DFT results

We ran GGA-PBEsol on tetragonal WRh4Al3 (I4/mmm, tetragonal) (remark: without LO-TO splitting) and found that its highest phonon wavenumber at q = 0 (without LO–TO splitting) is 358 cm^-1.
When tetragonal TiCoIrAg (P4_222, tetragonal) is calculated with PET-OMat-S (machine-learned potential) (remark: without LO-TO splitting), the highest phonon wavenumber at q = 0 (without LO–TO splitting) is 344 cm^-1.
We ran SevenNet-0 (machine-learned potential) on rhombohedral SbGaBr6 (R-3, rhombohedral) (remark: without LO-TO splitting) and found that its highest phonon wavenumber at q = 0 (without LO–TO splitting) is 166 cm^-1.
We ran PET-OMat-S (machine-learned potential) on orthorhombic CaLuSi2 (Amm2, orthorhombic) (remark: without LO-TO splitting) and found that its highest phonon wavenumber at q = 0 (without LO–TO splitting) is 366 cm^-1.
We ran r2SCAN+rVV10 on cubic C12O12Ru4S4 (I-43m, cubic) (pressure: 1.5 GPa) (remark: without LO-TO splitting) and found that its highest phonon wavenumber at q = 0 (without LO–TO splitting) is 2159 cm^-1.
We ran MACE-MPA-0 (machine-learned potential) on hexagonal ordered ScAs0.5Sb0.5 (P6_3/mmc, hexagonal) (remark: without LO-TO splitting) and found that its highest phonon wavenumber at q = 0 (without LO–TO splitting) is 260 cm^-1.
When orthorhombic NbCr5 (Cmmm, orthorhombic) is calculated with PET-OMat-S (machine-learned potential) (remark: without LO-TO splitting), the highest phonon wavenumber at q = 0 (without LO–TO splitting) is 328 cm^-1.
When TiVO4 (I-4m2) is calculated with MACE-MPA-0 (machine-learned potential) (remark: without LO-TO splitting), the highest phonon wavenumber at q = 0 (without LO–TO splitting) is 463 cm^-1.
We ran PET-OMat-S (machine-learned potential) on monoclinic PdTlSe (C2/m, monoclinic) (remark: without LO-TO splitting) and found that its highest phonon wavenumber at q = 0 (without LO–TO splitting) is 223 cm^-1.
When trigonal SrSn2Te3 (P-3m1, trigonal) is calculated with HSE12 (remark: without LO-TO splitting), the highest phonon wavenumber at q = 0 (without LO–TO splitting) is 145 cm^-1.
When orthorhombic Cd3BaO4 (Cmmm, orthorhombic) is calculated with MACE-MPA-0 (machine-learned potential) (remark: without LO-TO splitting), the highest phonon wavenumber at q = 0 (without LO–TO splitting) is 436 cm^-1.
We ran HSE on La2FeGaC (P4/mmm) (remark: doubtful; without LO-TO splitting) and found that its highest phonon wavenumber at q = 0 (without LO–TO splitting) is 601 cm^-1.
We ran PET-OMat-S (machine-learned potential) on tetragonal Ru5CoAl4 (P4/mmm, tetragonal) (remark: without LO-TO splitting) and found that its highest phonon wavenumber at q = 0 (without LO–TO splitting) is 317 cm^-1.
We ran PET-OMat-S (machine-learned potential) on rhombohedral Mg2Mn2S3Se (R3m, rhombohedral) (remark: not the ground state; without LO-TO splitting) and found that its highest phonon wavenumber at q = 0 (without LO–TO splitting) is 360 cm^-1.
When L12 uranium trialuminide (ε_[001] = +0.75%, uniaxial) is calculated with HSE (remark: not the ground state; doubtful; without LO-TO splitting), the highest phonon wavenumber at q = 0 (without LO–TO splitting) is 265 cm^-1.
When HfNi6As (P4/mmm) is calculated with MACE-MPA-0 (machine-learned potential) (remark: without LO-TO splitting), the highest phonon wavenumber at q = 0 (without LO–TO splitting) is 234 cm^-1.
We ran MACE-MPA-0 (machine-learned potential) on tetragonal La3Pt2N3P2 (I4/mmm, tetragonal) (remark: without LO-TO splitting) and found that its highest phonon wavenumber at q = 0 (without LO–TO splitting) is 758 cm^-1.
We ran SevenNet-l3i5 (machine-learned potential) on orthorhombic In4GeO4 (Cmc2_1, orthorhombic) (remark: without LO-TO splitting) and found that its highest phonon wavenumber at q = 0 (without LO–TO splitting) is 545 cm^-1.
When monoclinic Sc5In3 (C2/m, monoclinic) is calculated with MACE-MPA-0 (machine-learned potential) (remark: doubtful; without LO-TO splitting), the highest phonon wavenumber at q = 0 (without LO–TO splitting) is 233 cm^-1.
When tetragonal MoCo3Si5 (I-4m2, tetragonal) is calculated with PET-OMat-S (machine-learned potential) (remark: without LO-TO splitting), the highest phonon wavenumber at q = 0 (without LO–TO splitting) is 375 cm^-1.
When K2Hg2STeSe (Cm) is calculated with MACE-MPA-0 (machine-learned potential) (remark: without LO-TO splitting), the highest phonon wavenumber at q = 0 (without LO–TO splitting) is 254 cm^-1.
We ran GGA-PBEsol on LuNi4Cu3O12 (Im-3) (remark: without LO-TO splitting) and found that its highest phonon wavenumber at q = 0 (without LO–TO splitting) is 641 cm^-1.
We ran PET-OMat-S (machine-learned potential) on tetragonal In2AgSb (P4/mmm, tetragonal) (remark: doubtful: it relaxed to a cell whose proportions differ from the given one's by over 8%; without LO-TO splitting) and found that its highest phonon wavenumber at q = 0 (without LO–TO splitting) is 99 cm^-1.
We ran PET-OMAD-S (machine-learned potential) on Pt5AlGe (P4/mmm) (remark: without LO-TO splitting) and found that its highest phonon wavenumber at q = 0 (without LO–TO splitting) is 259 cm^-1.
When trigonal Cd2Mg2Se3Te (P3m1, trigonal) is calculated with PET-MAD-S 1.6 (machine-learned potential) (remark: without LO-TO splitting), the highest phonon wavenumber at q = 0 (without LO–TO splitting) is 297 cm^-1.
When Hf3Ir (Pm-3n) is calculated with MACE-MPA-0 (machine-learned potential) (remark: without LO-TO splitting), the highest phonon wavenumber at q = 0 (without LO–TO splitting) is 132 cm^-1.
When rhombohedral SrPbLa2CoTe2O12 (R3, rhombohedral) is calculated with MACE-MPA-0 (machine-learned potential) (remark: without LO-TO splitting), the highest phonon wavenumber at q = 0 (without LO–TO splitting) is 651 cm^-1.
We ran MACE-MPA-0 (machine-learned potential) on Hf6GaN (R-3) (remark: without LO-TO splitting) and found that its highest phonon wavenumber at q = 0 (without LO–TO splitting) is 415 cm^-1.
When hexagonal K3Bi (P63/mmc) (at 4 GPa) is calculated with LDA (remark: without LO-TO splitting), the highest phonon wavenumber at q = 0 (without LO–TO splitting) is 176 cm^-1.
We ran GGA-PBEsol on Ti6InBi (Pm-3) (remark: without LO-TO splitting) and found that its highest phonon wavenumber at q = 0 (without LO–TO splitting) is 308 cm^-1.
When trigonal BaCdO2 (P3_121, trigonal) is calculated with SevenNet-0 (machine-learned potential) (remark: without LO-TO splitting), the highest phonon wavenumber at q = 0 (without LO–TO splitting) is 483 cm^-1.
When monoclinic C29H23OP (Cc, monoclinic) (pressure: 2 GPa) is calculated with PET-OMAD-S+D3(BJ) (machine-learned potential) (remark: without LO-TO splitting), the highest phonon wavenumber at q = 0 (without LO–TO splitting) is 3170 cm^-1.